Simulation summary

formula  symmetry  theory  remark  bulk over shear modulus  longitudinal sound speed [km/s]  transverse sound speed [km/s]  mean sound speed [km/s]  Debye temperature [K]  minimum lattice thermal conductivity [W/(m K)]
Y2InSn  P21/m  DFT-r2SCAN  metallic, and in good metals electrons carry most of the heat  1.65  4.43  2.56  2.84  279  0.58